Computed values

Formula & Symmetry & System & Functional & Remark & Result \\
\hline
CoSi$_2$ (cobalt disilicide) & Fm$\bar{3}$m & Ru dopant on a Si site, chemical-potential range limited by precipitation of the pure elements or by vacancies forming spontaneously, without other compounds as competing phases & optB86b-vdW on r2SCAN geometries & not checked against measurements & heat of solution of bulk ruthenium at the Co-rich limit 0.13 eV; heat of solution of bulk ruthenium at the Si-rich limit 0.80 eV \\
Rh (rhodium) & Fm$\bar{3}$m & vacancy-trapped phosphorus, P coordinated by 12 Rh, vacancy formation energy included, P referenced to gas-phase P2 & PBEsol on rescaled r2SCAN geometries & not checked against measurements & solution energy E$_{sol}$ excluding zero-point energy -1.53 eV \\
a-SiCN:H with 39 at.% H (modeled as Si$_{36}$N$_{22}$C$_{28}$H$_{54}$) & - & one N2 molecule, most stable location in one simulation box, center-to-nearest-atom distance in undisturbed glass: 2.75 Å, shortest contact: N···H 2.67 Å & r2SCAN on r2SCAN+rVV10 geometries & not checked against measurements; the glass is a bond-switching model & binding energy of the dissolved species in the host (free gas as zero, negative if bound) -0.06 eV \\
borophosphosilicate glass with three B and two P to 14 Si (modelled as Si28B6P4O75) & - & one He atom, at one cell's lowest site, centred 3.15 Å from the nearest atom of the undisturbed glass, closest contact He to O 3.16 Å & r2SCAN+rVV10 & not checked against measurements; the glass is a bond-switching model & binding energy of the dissolved species in the host (free gas as zero, negative if bound) -0.05 eV; ZPE correction to the solution energy 0.01 eV \\
Ti$_2$N (dititanium nitride) & P4$_2$/mnm & carbon trapped by the nitrogen vacancy, C coordinated by 6 Ti, vacancy formation energy included, referenced to diamond and elemental N & r2SCAN+rVV10 on rescaled r2SCAN geometries & not checked against measurements & solution energy E$_{sol}$ excluding zero-point energy 2.07 eV \\
Ni2Si & Pnma & O trapped at a vacancy of Si, O next to 1 Si and 4 Ni, including the vacancy's formation, O taken from H2O with release of H2, removed Si referred to the pure element & r2SCAN & not checked against measurements & solution energy E$_{sol}$ excluding zero-point energy 3.88 eV; solution energy E$_{sol}$ including zero-point energy 3.66 eV \\
Ir_i in amorphous Si$_3$N$_4$ & - & charge q = +2, E$_F$ − E$_{VBM}$ = E$_g$/2, mean of the per-cell minimum-energy sites & r2SCAN & not checked against measurements; a learned potential made the glass; the guest binds to a flaw of the glass in some cells & solution energy referenced to bulk Ir 4.42 eV; solution energy relative to a free Ir atom -2.69 eV \\
RuSi & Pm-3m & interstitial C, most stable site, C next to 2 Si and 4 Ru, C taken from diamond & RPBE on rescaled r2SCAN geometries & not checked against measurements & solution energy E$_{sol}$ excluding zero-point energy 3.27 eV \\
amorphous SiO2 & - & one NH3 molecule, at one cell's lowest site, centred 2.29 Å from the nearest atom of the undisturbed glass, closest contact H to O 1.88 Å & r2SCAN on r2SCAN+rVV10 geometries & not checked against measurements; a learned potential made the glass & binding energy of the dissolved species in the host (free gas as zero, negative if bound) -0.29 eV \\
MoSi$_2$ (molybdenum disilicide) & I4/mmm & Cu dopant on a Si site, chemical-potential range limited by precipitation of the pure elements or by vacancies forming spontaneously, without other compounds as competing phases & RPBE on r2SCAN geometries & not checked against measurements; may not be converged with the cell's size & heat of solution of bulk copper at the Mo-rich limit 0.62 eV; heat of solution of bulk copper at the Si-rich limit 1.31 eV \\
extra Zn atom in ordinary-density amorphous SiO$_2$ built by bond switching & - & charge q = +1, E$_F$ − E$_{VBM}$ = E$_g$/2, mean of the per-cell minimum-energy sites & r2SCAN & not checked against measurements; the glass is a bond-switching model & solution energy referenced to bulk Zn 2.14 eV; solution energy relative to a free Zn atom 0.67 eV \\
amorphous SiN:H containing 20 at.% hydrogen (modeled as Si$_{44}$N$_{62}$H$_{26}$) & - & one NH3 molecule, most stable location in one simulation box, center-to-nearest-atom distance in undisturbed glass: 2.24 Å, shortest contact: N···Si 1.83 Å & rev-vdW-DF2 on r2SCAN+rVV10 geometries & not checked against measurements; the glass is a bond-switching model; bonds of the glass change; for the intact gas, which may also react with the glass & binding energy of the dissolved species in the host (free gas as zero, negative if bound) -1.07 eV \\
V2N & P-31m & Co on N's site, the lowest of the inequivalent sites & PBEsol on r2SCAN geometries & not checked against measurements & solution energy of Co relative to bulk Co and N$_2$ 5.59 eV \\
amorphous SiOCN with 11 at.% H (Si$_{40}$O$_{40}$N$_{18}$C$_{10}$H$_{14}$ model) & - & one He atom, most stable location in one simulation box, center-to-nearest-atom distance in undisturbed glass: 2.91 Å, shortest contact: He···H 2.92 Å & r2SCAN+rVV10 & not checked against measurements; the glass is a bond-switching model & binding energy of the dissolved species in the host (free gas as zero, negative if bound) -0.04 eV; ZPE correction to the solution energy 0.01 eV \\
NiAl & Pm-3m & S trapped at a vacancy of Al, S next to 8 Ni and 6 Al, including the vacancy's formation, S taken from S2 gas, removed Al referred to the pure element & RPBE on rescaled r2SCAN geometries & not checked against measurements & solution energy E$_{sol}$ excluding zero-point energy 2.08 eV; zero-point-corrected dissolution energy (zero-point term from r²SCAN) 2.07 eV \\
an extra Ru atom in amorphous ZrO2 & - & charge 0, mean over cells' lowest sites & DD-PBE0 on r2SCAN geometries & not checked against measurements; a learned potential made the glass & solution energy relative to a free Ru atom -2.66 eV \\
fluorosilicate glass (SiOF) with 7% F (modelled as Si36F8O68) & - & one H2 molecule, at one cell's lowest site, centred 2.77 Å from the nearest atom of the undisturbed glass, closest contact H to F 2.61 Å & rev-vdW-DF2 on r2SCAN+rVV10 geometries & not checked against measurements; the glass is a bond-switching model & binding energy of the dissolved species in the host (free gas as zero, negative if bound) -0.10 eV \\
TiB$_2$ (titanium diboride) & P6/mmm & Si interstitial & PBEsol on r2SCAN geometries & not checked against measurements; may not be converged with the cell's size; it pushes an atom of B off its site & solution energy of Si relative to bulk Si 8.18 eV \\
vitreous Si$_4$O$_5$N$_2$ & - & one CH4 molecule, most stable location in one simulation box, center-to-nearest-atom distance in undisturbed glass: 2.53 Å, shortest contact: H···O 2.20 Å & rev-vdW-DF2 on r2SCAN+rVV10 geometries & not checked against measurements; a learned potential made the glass & binding energy of the dissolved species in the host (free gas as zero, negative if bound) 0.11 eV \\
amorphous SiBCN with 8% H (modelled as Si28B24N54C8H10) & - & one triplet O2 molecule, at one cell's lowest site, centred 3 Å from the nearest atom of the undisturbed glass, closest contact O to H 2.94 Å & r2SCAN+rVV10 & not checked against measurements; the glass is a bond-switching model; bonds of the glass change; the search can miss sites where the gas takes an electron or reacts; counted from a lower form of the glass & binding energy of the dissolved species in the host (free gas as zero, negative if bound) -0.37 eV; ZPE correction to the solution energy 0.02 eV \\
interstitial Rh in 42% H a-SiC:H & - & charge state 0, averaged over the lowest-energy site in each cell & PBEsol on r2SCAN geometries & not checked against measurements; the glass is a bond-switching model; charge or spin leaves the guest in some cells & solution energy referenced to bulk Rh 0.82 eV; solution energy relative to a free Rh atom -5.86 eV \\
Ti$_5$Si$_3$ (pentatitanium trisilicide) & P6$_3$/mcm & Li dopant on a Si site & PBEsol on r2SCAN geometries & not checked against measurements & heat of solution of lithium (references: bulk Li and bulk Si) 3.69 eV \\
TaC & Fm-3m & interstitial Ti & PBEsol on r2SCAN geometries & not checked against measurements & solution energy of Ti relative to bulk Ti 9.00 eV \\
hydrogenated amorphous silicon carbide (a-SiC:H, 42 at.% H, Si$_{40}$C$_{44}$H$_{60}$ cell) & - & one He atom, most stable location in one simulation box, center-to-nearest-atom distance in undisturbed glass: 2.89 Å, shortest contact: He···H 2.89 Å & PBE0-D3(BJ) on r2SCAN+rVV10 geometries & not checked against measurements; the glass is a bond-switching model & binding energy of the dissolved species in the host (free gas as zero, negative if bound) -0.05 eV \\
NiSi & Pnma & Y on Si's site, rich limits set by the pure elements or spontaneous vacancies, ignoring other compounds & PBEsol on r2SCAN geometries & not checked against measurements & heat of solution of bulk yttrium at the Ni-rich limit 0.20 eV; heat of solution of bulk yttrium at the Si-rich limit 1.38 eV \\
an extra In atom in amorphous SiBCN with 8% H & - & charge +3, Fermi level at mid-gap, mean over cells' lowest sites & r2SCAN & not checked against measurements; the glass is a bond-switching model; the guest binds to a flaw of the glass in some cells; the glass settled further in some cells & solution energy referenced to bulk In 2.51 eV; solution energy relative to a free In atom 0.11 eV \\
methyl-terminated OSG (SiCOH) with Me/Si ≈ 0.67 (Si$_{27}$C$_{18}$O$_{45}$H$_{54}$ cell) & - & one H2O molecule, most stable location in one simulation box, center-to-nearest-atom distance in undisturbed glass: 2.75 Å, shortest contact: H···O 2.10 Å & PBE0-D3(BJ) on r2SCAN+rVV10 geometries & not checked against measurements; the glass is a bond-switching model & binding energy of the dissolved species in the host (free gas as zero, negative if bound) -0.54 eV \\
La_i in amorphous AlN & - & charge q = +2, E$_F$ − E$_{VBM}$ = E$_g$/2, mean of the per-cell minimum-energy sites & PBEsol on r2SCAN geometries & not checked against measurements; a learned potential made the glass; charge or spin leaves the guest in some cells; an electronic state is unsure; the glass settled further in some cells & solution energy referenced to bulk La -0.24 eV; solution energy relative to a free La atom -4.99 eV \\
hydrogenated amorphous Si network (H$_{12}$Si$_{108}$) in which 10% of the atoms are H & - & one HCl molecule, most stable location in one simulation box, center-to-nearest-atom distance in undisturbed glass: 2.52 Å, shortest contact: H···Si 2.49 Å & rev-vdW-DF2 on r2SCAN+rVV10 geometries & not checked against measurements; a learned potential made the glass; for the intact gas, which may also react with the glass & binding energy of the dissolved species in the host (free gas as zero, negative if bound) -0.40 eV \\
single Cu impurity atom in fluorosilicate glass (FSG) (SiOF) with 7% F & - & charge q = -1, E$_F$ − E$_{VBM}$ = E$_g$/2, mean of the per-cell minimum-energy sites & HSE06 on r2SCAN geometries & not checked against measurements; the glass is a bond-switching model & solution energy relative to a free Cu atom 1.86 eV \\
Al$_3$Sc (scandium trialuminide) & Pm$\bar{3}$m & Mg dopant on a Sc site, chemical-potential range limited by precipitation of the pure elements or by vacancies forming spontaneously, without other compounds as competing phases & optB86b-vdW on r2SCAN geometries & not checked against measurements & heat of solution of bulk magnesium at the Al-rich limit 0.31 eV; heat of solution of bulk magnesium at the Sc-rich limit 2.23 eV \\
interstitial Mo atom in organosilicate glass (SiCOH) with 25% CH$_2$ bridges & - & charge q = +2, E$_F$ − E$_{VBM}$ = E$_g$/2, mean of the per-cell minimum-energy sites & HSE06 on r2SCAN geometries & not checked against measurements; the glass is a bond-switching model & solution energy relative to a free Mo atom 0.39 eV \\